1. nitrogen vacancy (V_N) in the vicinity of the Si₃N₄/Si(111) interface, 1.2 Å into the amorphous Si3N4 from interface 2, at a site bonded to 3 Si: HSE (remark: one site in one model; shallow levels aren't counted) stable charge with the Fermi level at the VBM of Si 1 e, stable charge with the Fermi level at the CBM of Si -1 e